Simulation summary

Formula	Symmetry	Case	Method	Remark	Result
gas-phase dissociative ionization e⁻ + Ta(NtBu)(NH2)3 → Ta(NtBu)(NH2)2⁺ + NH2 + 2 e⁻	-	-	B2GP-PLYP-D3(BJ)//ωB97X-D3(BJ)	not checked against measurements	thermochemical threshold energy at 0 K 10.61 eV
AlEt3 adsorbed on dried amorphous SiO2, with strained, exposed Si and 1.4 free OH per nm²	-	molecularly adsorbed at 0.69 per nm²	rev-vdW-DF2//r²SCAN+rVV10	the same calculation in r2SCAN+rVV10 missed its lab check; one small patch, and a learned potential made the glass; counts from the monomer, though the vapour can be largely dimers; the surface is metastable, as it has a lower form; at best metastable, as a reacted form is lower in r2SCAN+rVV10	adsorption energy (negative if bound) -1.04 eV
gas-phase reaction e + CaCl$_{2}$ → CaCl + Cl⁺ + 2e	-	-	B2GP-PLYP-D3(BJ)//ωB97X-D3(BJ)	not checked against measurements	thermochemical threshold energy at 0 K 17.70 eV
Ga-Zn-O in the amorphous phase (Ga:Zn at. ratio 5:1)	-	O atom (bonded to 2 Ga and 1 Zn at 1.81 to 2.01 Å), quenched sample no. 2, free of defects	r²SCAN with semicore states	such values missed their lab check; a learned potential made the glass	quadrupole coupling C_Q of ¹⁷O 4.43 MHz
pair of neutral F and Hg atoms in vacuum	-	zero of energy at infinitely separated atoms, lowest electronic state obtained	scalar-relativistic CCSD(T)	not checked against measurements	interaction energy (1.2 Å apart) 30.72 eV; interaction energy (1.3 Å apart) 17.85 eV; interaction energy (1.4 Å apart) 9.813 eV; interaction energy (1.5 Å apart) 4.889 eV; interaction energy (1.6 Å apart) 1.936 eV; interaction energy (1.8 Å apart) -0.711 eV
RuCpEt(CO)2 adsorbed on hydroxylated anatase TiO2(001), with 4.7 terminal OH per nm²	-	coverage 0.78 per nm², intact	r²SCAN+rVV10	not checked against measurements; the real surface's reconstruction is left out	adsorption energy (negative if bound) -0.83 eV
gas-phase dissociative electron attachment e⁻ + BMe2(NMe3) → BMe(NMe3) + CH3⁻	-	-	PBE0-D3(BJ)//ωB97X-D3(BJ)	not checked against measurements	thermochemical threshold energy at 0 K 3.94 eV
amorphous In-Ga-Zn oxide (In:Ga:Zn = 3:1:1)	-	O atom (bonded to 2 Ga and 1 Zn; 3.25 Å from the defect) at interstitial H (charge -1; as a hydroxyl; nearest metals In at 2.6 Å, In at 2.6 Å, In at 3.2 Å, Ga at 3.3 Å and Zn at 3.7 Å)	LAK on r²SCAN geometries	such values missed their lab check; a learned potential made the glass; metals trap two of the electrons, and in HSE06 such forms are almost never as stable as charge +1	quadrupole coupling C_Q of ¹⁷O 4.39 MHz
gaseous ZnH	-	name: zinc monohydride	binary-encounter-Bethe (BEB) theory on Hartree-Fock orbitals with an ωB97M-V threshold	not checked against measurements	electron-impact ionization rate coefficient (Maxwellian electrons, kT = 2 eV) 4.3e-16 m³/s; electron-impact ionization rate coefficient (Maxwellian electrons, kT = 3 eV) 2.3e-15 m³/s; electron-impact ionization rate coefficient (Maxwellian electrons, kT = 5 eV) 1e-14 m³/s; electron-impact ionization rate coefficient (Maxwellian electrons, kT = 10 eV) 3.8e-14 m³/s
GeH(OH)$_{2}$-GeH$_{3}$ + HF reaction in water (Ge-Ge cleavage, Ge cluster model)	-	adduct-free direct alternative to the lowest reaction path identified, at 1 M etchant with 3 more explicit waters	r²SCAN-D4/SMD//B3LYP-D4	this method missed its lab check; ωB97M-V's barriers for Ge and SiGe are far above those from measured etch rates	Gibbs energy barrier at 25 °C (largest rise from the reactants or any minimum reached first) 135.0 kJ/mol
gallium nitride	-	Co interstitial ($\mathrm{Co_{i}}$), charge +1, spin 1, about C3v symmetry, nucleus: N with 4 Ga at 1.94 to 1.96 Å, 5.55 Å from the atom with the most spin, mean of 3 alike	HSE06	-	principal ¹⁴N hyperfine value (smallest in size) 0.43 MHz; principal ¹⁴N hyperfine value (middle in size) 0.43 MHz; principal ¹⁴N hyperfine value (largest in size) 0.71 MHz; core-polarization part of the isotropic ¹⁴N hyperfine coupling -0.05 MHz
conversion of IrCl(CO)$_{3}$* + Al* to Ir(CO)$_{3}$* + AlCl* over IrAl(110) with a mixed Al–Ir termination	-	-	optB88-vdW//rev-vdW-DF2	this method puts whole depositions too far uphill	reaction energy (each species adsorbed separately) -1.69 eV
rhodium metal	-	vanadium–vacancy pair moving on the Rh sublattice, path: the lowest for long-range travel	PBEsol	a rival form or path lies close; this method missed its lab check	migration volume (positive if pressure raises the barrier) 2.6 Å³; slope of the migration barrier with tensile biaxial strain in the (111) plane (minimum over orientations) -101 meV/%; slope of the migration barrier with tensile biaxial strain in the (111) plane (maximum over orientations) -31 meV/%; slope of the migration barrier with tensile strain under uniaxial stress along [100] (minimum over orientations) -105 meV/%; slope of the migration barrier with tensile strain under uniaxial stress along [100] (maximum over orientations) 25 meV/%
Al on Ga's site in free-standing monolayer GaTe	-	-	rev-vdW-DF2	-	most stable charge with Fermi level in mid gap 0.00 e
Cl-terminated Si(100)-(2×1) (one Cl per dimer atom)	-	C atom (in C2H5; bonded to 2 H and C, and to Si of the surface) of reacted AlEt3 (split into C4H10AlCl (with Cl from the slab, with no bond to the surface) and C2H5 (on Si)), adsorption density 0.85 nm⁻²	HSE06 ΔSCF on r²SCAN+rVV10 geometries	its lab check passed, but had no case like this; other products may be lower	core-level C 1s binding energy (from the vacuum level of the adsorbate-free surface, calibrated to one measured line) 289.03 eV
Al$_{2}$SiO$_{5}$ glass	-	reaction Al-O + HF → Al-F + H-O of one molecule with one Al-O bond, single representative site, initially r(Al–O) = 1.75 Å, 4 O on the attacked Al, 3 Al on the leaving O, angles to the bond 93°/146°, final state (FS)	r²SCAN+rVV10	a learned potential made the glass; other bonds change too	distance from the attacked Al to the leaving O 3.08 Å; distance from the attacked Al to the molecule's F 1.74 Å; distance from the molecule's F to the transferred H 3.20 Å; distance from the leaving O to the transferred H 0.98 Å
tetragonal P42/nmc phase of ZrO$_{2}$ with Al (6.25% of cation sites) and Y (6.25% of cation sites), charge-balanced by vacancies on 3.12% of the O sublattice	-	zero external stress, random alloy modelled by one Zr$_{28}$Al$_{2}$Y$_{2}$O$_{62}$ SQS	r2SCAN	the same calculation in r2SCAN+rVV10 missed its lab check; the tetragonal cell is distorted, and is tetragonal only on average	mean static permittivity (at fixed strain) 33.8; lowest principal static permittivity (at fixed strain) 26.2; middle principal static permittivity (at fixed strain) 35.0; highest principal static permittivity (at fixed strain) 40.3
wurtzite AlN with Sc on 41.7% of the cation sites, with the dopants filling whole columns along c	-	stress-free, Al28Sc20N48 cell	r²SCAN+rVV10	-	mean Born effective charge of Al (perpendicular to c) 2.68 e; mean Born effective charge of Al (along c) 2.68 e; mean Born effective charge of Sc (perpendicular to c) 3.05 e; mean Born effective charge of Sc (along c) 3.31 e; mean Born effective charge of N (perpendicular to c) -2.83 e; mean Born effective charge of N (along c) -2.94 e
Pca2_1 Hf$_{0.5}$Zr$_{0.5}$O$_{2}$ (111) slab in vacuum (3 cation layers)	-	polarization along the c axis, alternating Hf/Zr layers, OH⁻ added to the positive side and H⁺ to the negative side, 1 of each per 45 Å² surface cell	one-shot HSE06 on r²SCAN+rVV10 orbitals and geometries	not checked against measurements; sensitive to the arrangement of H	change in ionisation energy from the bare film (from the bulk band edge, mean of both faces) -0.60 eV
tetragonal (P42/nmc) ZrO$_{2}$:V,N with V at a cation-site fraction of 12.5% and N at an anion-site fraction of 6.25%	-	zero external stress, random alloy modelled by one Zr$_{28}$V$_{4}$O$_{60}$N$_{4}$ SQS	r²SCAN+rVV10	not checked against measurements; the tetragonal cell is distorted, and is tetragonal only on average	mean optical permittivity 5.49
Zn and V co-doped wurtzite AlN (8.33% and 4.17% of cation sites, respectively)	-	zero external stress, random alloy modelled by one Al$_{42}$Zn$_{4}$V$_{2}$N$_{48}$ SQS, no domain walls	LDA	not checked against measurements	piezoelectric constant e33 1.57 C/m²; piezoelectric constant e31 -0.62 C/m²; piezoelectric constant e15 -0.33 C/m²; piezoelectric constant e31,f of a clamped film -1.14 C/m²
wurtzite ZnO	P63mc	S on O's site next to S on O's site, charge +2, atom: Zn with 2 O at 1.85 to 1.86 Å, 2 S at 2.38 Å and 1 Zn at 2.64 Å, 2.4 Å from the defect	r²SCAN ΔSCF	such values missed their lab check, which had only other elements	core-level Zn 2p binding-energy shift (relative to the perfect crystal) 1.91 eV; initial-state part of the Zn 2p shift (relative to the perfect crystal) 2.66 eV; final-state (screening) part of the Zn 2p shift (relative to the perfect crystal) -0.75 eV
bare W(110)	-	reaction Mo(NtBu)2(NMe2)2 → Mo(NtBu)(NMe2)2* + NtBu* (Mo(NtBu)2(NMe2)2 = bis(tert-butylimido)bis(dimethylamido)molybdenum) at a full inhibitor layer of ethanol (bound by EtOH → C2H5O* + ½ H2; 6.7 per nm²), less one molecule per cell,, 1.48 nm² cell, gas at 10 Pa	transition-state theory on r²SCAN+rVV10	not checked against measurements; from a constrained structure, not a true saddle; its electronic state is in doubt; the reference layer relaxed to a lower form; with estimated vibrations	log10 of the prefactor of the reaction from the adsorbed state in s⁻¹ (250 °C) 9.2; log10 of the rate constant of the reaction from the adsorbed state in s⁻¹ (250 °C) -47.5
reactant complex (RC) of the protolysis Zn(C$_{2}$H$_{5}$)$_{2}$(g) + N$_{2}$H$_{4}$(g) → Zn(NH$_{2}$NH)(C$_{2}$H$_{5}$)(g) + C$_{2}$H$_{6}$(g)	-	total electron spin 0	ωB97M-V//ωB97X-D3(BJ)	not checked against measurements	enthalpy at 298 K relative to the separated reactants -42.9 kJ/mol